Simulation summary

[RPBE on r2SCAN geometries] Ru [P6₃/mmc, hexagonal], vacancy-mediated W diffusion, substitutional on the Ru site, paired with V_Ru (remark: the same calculation in r2SCAN missed its lab check on differences between solutes): activation energy for diffusion including vacancy formation, thermal equilibrium vacancies = 4.78 eV, activation energy of diffusion at a fixed vacancy concentration = 2.13 eV
[DD-r2SCAN] monoclinic ZrO₂ [P2₁/c, monoclinic], H interstitial neighboring a H interstitial, ground-state configuration in each charge state (remark: not checked against measurements): lowest eigenvalue of the elastic dipole tensor in charge state 0 (positive for lattice expansion) = 3.2 eV, second-largest principal component of the elastic dipole tensor for charge state 0 (positive if the defect expands the lattice) = 4.3 eV, largest principal value of the elastic dipole tensor in charge state 0 (positive for lattice expansion) = 6.9 eV
[LDA] perovskite-structured SrSnO₃, (001) epilayer, 0% equibiaxial strain, Pnma, pseudocubic axes chosen so that a ≤ b (remark: the same calculation in PBEsol on the r2SCAN+rVV10 structure missed its lab check): electronic contribution to the permittivity along a = 4.37, bb component of the electronic dielectric tensor = 4.36, ε∞ along c = 4.38
[ωB97X-D3(BJ)] gaseous RuHF, name: fluorohydridoruthenium (remark: a ground state's spin is unsure): zero-point energy = 0.170 eV
[HSE06 on r2SCAN geometries] amorphous gallium zinc oxide with an atomic Ga:Zn ratio of 1:1, Ga atom (neighbours O at 1.85, 1.85 and 1.85 Å; nearest metal Ga at 2.80 Å; 1.7 Å from the defect) with the most spin in its sphere at an O vacancy (charge +1; the missing O was bonded to 2 Ga and 2 Zn; nearest metals Ga at 1.7 Å, Zn at 2.0 Å, Ga at 2.5 Å, Zn at 2.7 Å and Zn at 2.9 Å) (remark: not checked against measurements; a learned potential made the glass; this method's Ga and In couplings were 30 to 70% too small in two measured radicals; the isotropic part lacks core polarization; this form is never the stable one in HSE06): isotropic hyperfine parameter for ⁶⁹Ga = 1896 MHz, smallest-magnitude principal component of the ⁶⁹Ga HFC tensor = 1825 MHz, ⁶⁹Ga hyperfine coupling Ayy (intermediate-magnitude principal value) = 1828 MHz, largest-magnitude ⁶⁹Ga A-tensor principal component = 2035 MHz
[r2SCAN+rVV10] amorphous-phase AlN, reaction Al-N + H2O → Al-OH + H-N of one molecule with one Al-N bond, one Al–N bond (1.86 Å, chosen for a low saddle-point energy), Al under attack 4-fold coordinated by N, leaving N 4-fold by Al at 86°, 107° and 162° to the bond (remark: this method missed its lab check on reaction energies; a learned potential made the glass; other bonds change too; the search is unsure in glasses with a metal; the molecule falls apart with no barrier; the attacked bond doesn't fully break): ΔE_rxn (vs. free molecule + empty glass, negative = favourable) = -1.63 eV
[r2SCAN+rVV10] tBuOH adsorbed on bare C54-TiSi2(001), non-dissociative adsorption, θ = 0.64 nm⁻² (remark: the thin slab distorts; the surface is metastable, as it has a lower form): energy cost of deforming the surface to its adsorbed geometry = 0.08 eV, molecular deformation energy on adsorption = 0.05 eV, interaction energy of adsorbate and substrate frozen in their adsorbed geometries = -1.41 eV, nonlocal dispersion contribution to the adsorption energy = -0.33 eV
[binary-encounter-Bethe (BEB) theory on Hartree-Fock orbitals with an ωB97M-V threshold] gaseous MoCp(allyl)(CO), name: (allyl)(carbonyl)(cyclopentadienyl)molybdenum (remark: not checked against measurements; Hartree-Fock's electronic state may differ from DFT's; a ground state's spin is unsure): maximum total electron-impact ionization cross section = 26.6 Å², E(σ_max) for electron-impact ionization = 74 eV
[rev-vdW-DF2] NH2NH adsorbed on Ir(111) precovered with 1.9 (MeCp) per nm², 1.61 nm² cell: Bader charge on the adsorbate (net) = -0.18 e, adsorption-induced work function shift Δφ = -0.50 eV, largest harmonic frequency of the adsorbed species = 3350 cm^-1
[HSE06 on r2SCAN geometries] InGaZnO₄ in a low-density amorphous state at 5.24 g/cm³, H atom (neighbours Zn at 1.68 Å (which has 4 O), Zn at 1.75 Å (3 O); nearest O at 2.50 and 2.62 Å) at interstitial H (charge -1; as H on metal; nearest metals Zn at 1.7 Å, Zn at 1.8 Å, Zn at 2.9 Å, In at 3.0 Å and Ga at 3.6 Å) (remark: such values missed their lab check, which had only other elements; a learned potential made the glass; usually not the lowest form at this charge; includes a lasting rearrangement of the glass): ²H quadrupolar coupling constant (C_Q) = -0.038 MHz, electric-field-gradient (EFG) asymmetry η = 0.67
[transition-state theory on HSE06-D3(BJ)//r2SCAN+rVV10] Si(100) (2×1) reconstructed surface with every dimer atom capped by one Cl, methylsilane adsorbed, in-plane cell area 1.18 nm², pressure of the gas 10 Pa (remark: not checked against measurements): log10 of the equilibrium fractional coverage by the intact molecule at 250 °C, ignoring reactions = -8.8
[r2SCAN+rVV10] HfBr₄ on amorphous SiO₂ with 4.1 Si-CH₃ groups/nm², non-dissociative adsorption, θ = 0.69 nm⁻² (remark: one small patch, and a learned potential made the glass): energy cost of deforming the surface to its adsorbed geometry = 0.34 eV, molecular deformation energy on adsorption = 1.02 eV, interaction energy of adsorbate and substrate frozen in their adsorbed geometries = -2.25 eV, nonlocal dispersion contribution to the adsorption energy = -0.50 eV, ΔZPE of adsorption = 0.01 eV, highest adsorbate harmonic frequency = 250 cm^-1
[r2SCAN+rVV10] polar orthorhombic ZrO₂ (space group 29) with cation-site Sr at 3.12% and compensating O vacancies on 1.56% of the O sublattice, (111) film, in-plane biaxial strain +1%, a single quasi-random Zr₃₁SrO₆₃ configuration: crystal volume per cation-sublattice site = 34.54 Å^3, avg. polar displacement of anions vs. ideal fluorite lattice sites = 0.271 Å, in-plane film stress, averaged over the two in-plane directions (tensile > 0) = 3.2 GPa
[rev-vdW-DF2] HfCl₃ [P6₃/mcm, hexagonal] (remark: has imaginary modes; open d shells are described poorly without a U): maximum phonon frequency without non-analytical term correction (NAC) = 321 cm^-1, zero-point vibrational energy = 0.030 eV atom⁻¹, vibrational entropy S_vib(298 K), per mol f.u. = 148.3 J/(mol K)
[HSE06 on r2SCAN geometries] non-crystalline In–Ga–Zn oxide with [In]:[Ga]:[Zn] = 1:1:2, Zn atom (bonded to 4 O; to 5 O without the defect; 2.53 Å from the defect) at an O vacancy (charge +2; the missing O was bonded to 1 In, 1 Ga and 2 Zn; nearest metals Zn at 1.8 Å, In at 2.3 Å, Zn at 2.5 Å, Zn at 3.0 Å and Ga at 3.1 Å) (remark: such values missed their lab check; a learned potential made the glass; includes a lasting rearrangement of the glass): C_Q(⁶⁷Zn) = 35.5 MHz
[LAK on r2SCAN geometries] Ge-doped ZnO (P63mc, 1.39% of Zn sites substituted, 5.9×10²⁰ cm⁻³), neutral dopants arranged periodically, fixed undoped r2SCAN cell, without spin-orbit interaction (remark: the same calculation in HSE06 missed its lab check): calculated Eg(doped) − Eg(undoped), taken between host-like band edges = -0.091 eV
[ωB97X-D3(BJ)] gaseous MoSF⁺, triplet, cation of: fluorosulfidomolybdenum: d(Mo–S) = 2.026 Å, d(Mo–F) = 1.814 Å, F–Mo–S angle = 115 degrees
[HSE06] polar orthorhombic (Pca21) Hf₀.₅Zr₀.₅O₂ with Y on 3.12% of the cation sites and Ta on 3.12% of the cation sites, at zero stress, single quasirandom Hf₁₅Zr₁₅YTaO₆₄ supercell without domain walls, tensor axes: 1 long axis, 3 along P (P = 0 in fluorite) (remark: not checked against measurements): elastic stiffness coefficient c44 (Voigt notation) = 93 GPa, elastic stiffness coefficient c55 (Voigt notation) = 85 GPa, elastic stiffness coefficient c66 (Voigt notation) = 127 GPa
[optB88-vdW//r2SCAN+rVV10] non-crystalline Al₂O₃ with 7.2 surface OH groups per square nanometer, reaction nPrCOOH → C4H7O2* + H* (nPrCOOH = butanoic acid), surface cell area 1.11 nm² (remark: r2SCAN+rVV10 missed its lab check on barriers; one patch of a glass that a learned potential made; the slab has a lower form): transition-state energy relative to the adsorbed state = 0.03 eV, saddle-point energy relative to the isolated reactants = -1.53 eV
[HSE06 on r2SCAN geometries] non-crystalline In–Ga–Zn oxide with [In]:[Ga]:[Zn] = 2:1:1, nearest metal to an H on metal at an O vacancy holding one H (charge +1) (remark: such values missed their lab check; a learned potential made the glass; some sites include a lasting rearrangement of the glass): mean abs(C_Q) of ⁶⁷Zn for 6 sites with Zn as that atom = 21.9 MHz, min abs(C_Q) of ⁶⁷Zn over 6 sites where the atom is Zn = 16.3 MHz, highest absolute value of C_Q(⁶⁷Zn) across 6 Zn-occupied sites = 33.2 MHz, ⁶⁷Zn NQCC (C_Q) magnitude scatter (1σ, N = 6 Zn sites) = 6.0 MHz
[PBE0-D3(BJ)] the gas-phase reaction Se(CF3)2 → Se(CF3) + CF3: BDE at 298 K = 251.8 kJ mol⁻¹, entropy of reaction, ΔS_rxn (T = 298 K, P = 1 bar) = 183 J/(mol K)
[PBEsol] O in an interstitial site at the RuAl(110)–Ti(0001) coincidence boundary, solute coverage 1 atom per 1.26 nm², 10:18 coincidence cell, 5.3° rotation, Ti strained -2.2% and -4.2% (remark: the same calculation in r2SCAN missed its lab check; an idealized interface, with no sites tried inside the Ti; a lower, rearranged form isn't counted; the conductor would break within itself first): ΔW_sep per solute atom (Rice-Wang), solute on the RuAl fracture surface, negative for embrittlement = 1.27 eV
[rev-vdW-DF2] the reaction Al(CH2CHCH2)(C2H5)* → Al(C2H5)* + CH2CHCH2* on Al/Co-terminated CoAl(110) (remark: this method missed its lab check): reaction barrier measured from the adsorbed reactant = 0.18 eV
[transition-state theory on HSE06-D3(BJ)//r2SCAN+rVV10] a-Si₃N₄ with an areal density of 4.3 per nm² for NH₂ and 4.3 per nm² for NH, SiHCl3 adsorbed, in-plane cell area 1.16 nm², pressure of the gas 10 Pa (remark: not checked against measurements; includes a surface proton's move; one patch of a glass that a learned potential made; the slab has a lower form): log10 of the equilibrium fractional coverage by the intact molecule at 250 °C, ignoring reactions = -3.8